Calculated properties

| crystal | symmetry | functional | result |
|---|---|---|---|
| RhGaO3 | P6_3/mmc | r2SCAN meta-GGA | decomposition energy (negative if stable) -12 meV per atom |
| AgMoLi2B4 | P-6m2 | r²SCAN+rVV10 | decomposition energy (negative if stable) 16 meV per atom; total density of states (TDOS) at EF 0.24 per eV per atom |
| GaNi | P6/mmm | r2SCAN meta-GGA | decomposition energy (negative if stable) -2 meV per atom; total density of states (TDOS) at EF 0.36 per eV per atom |
| Al7ScMg5Si5N18 | P1 | r2SCAN meta-GGA | decomposition energy (negative if stable) 29 meV per atom |
| Ni3Si7P10 | C2 | r2SCAN meta-GGA | decomposition energy (negative if stable) 6 meV per atom |
| La2Sr2Sb3 | I2_13 | r2SCAN meta-GGA | decomposition energy (negative if stable) 32 meV per atom; total density of states (TDOS) at EF 0.58 per eV per atom |
| Cs2S2 | P6_3/mmc | r²SCAN+rVV10 | decomposition energy (negative if stable) 8 meV per atom |
| AlCaNaH6 | F-43m | r2SCAN meta-GGA | decomposition energy (negative if stable) 20 meV per atom |